Calculations on orthorhombic PbPoS3 (Pnma) with r²SCAN+rVV10 yield a magnetic moment per atom of 0.00 μB/atom.

Calculations on BaZr2SnS6 (Pmn21) with DFT (r2SCAN) yield a magnetic moment per atom of 0.00 μB/atom.

Calculations on BaNiS2 (I212121) with DFT (r2SCAN) yield a magnetic moment per atom of 0.00 μB/atom.

Calculations on tetragonal Cu2BaAs2 (I4/mmm) with DFT-LDA yield a magnetic moment per atom of 0.00 μB/atom.

Calculations on tetragonal NaSbSe2 (P41212) with r²SCAN+rVV10 yield a magnetic moment per atom of 0.00 μB/atom.

With DFT (PBE), we obtain for orthorhombic UBC (Cmcm) a magnetic moment per atom of 0.00 μB/atom.

Calculations on Cs2TeF6 (P3m1) with DFT (r2SCAN) yield a magnetic moment per atom of 0.00 μB/atom.

Calculations on triclinic LuOHBr2 (P-1) with r²SCAN+D4 yield a magnetic moment per atom of 0.00 μB/atom.

Calculations on CdMn2S4 (I41/amd) with r²SCAN+rVV10 yield a magnetic moment per atom of 0.00 μB/atom.

With r²SCAN+U, we obtain for monoclinic TiCuLa2O6 (P21/c) a magnetic moment per atom of 0.00 μB/atom.

Calculations on orthorhombic SnThSrTe4 (I212121) with r²SCAN+rVV10 yield a magnetic moment per atom of 0.00 μB/atom.

Calculations on cubic Fe4CeAs12 (Im-3) with DFT (r2SCAN) yield a magnetic moment per atom of 0.00 μB/atom.